Simulation summary

CsBa2F5 (I4/mmm) by r2SCAN (remark: without LO-TO splitting) → highest-frequency Γ mode without LO–TO splitting 328 cm-1